Calculated properties

1. InGaZnO4 quenched into the amorphous state at 3 K ps⁻¹, Ga atom (bonded to 4 O; 2.61 Å from the defect) at an O vacancy (charge 0; the missing O was bonded to 2 Ga and 1 Zn; nearest metals Zn at 1.4 Å, Ga at 1.6 Å, Ga at 2.6 Å, Ga at 3.2 Å and Zn at 3.5 Å): HSE06 on r2SCAN geometries (remark: such values missed their lab check; a learned potential made the glass) ⁷¹Ga quadrupole coupling constant (C_Q) 25.8 MHz